According to PBEsol, a two-dimensional structure of ordered HfSe0.75S1.25 has an electron affinity of 5.24 eV.

According to PBE, a two-dimensional structure of molybdenum disulfide (uniaxial strain of -2% parallel to the shortest primitive vector) has an electron affinity of 4.14 eV.